Computed values

## Mn3SnN in Pm-3m, substitutional C on the N site (C_N), 1 out of 7
PBEsol results
lattice constant a: 3.820 Å
doped-site bond distance d_avg, averaged over the 6 nearest neighbours: 1.931 Å
change in average atomic volume: 0.252 %

## Rb2PtAs2 in C2/c
HSE06 results
lattice constant a: 6.787 Å
lattice parameter b: 14.58 Å
cell parameter along the c axis: 6.374 Å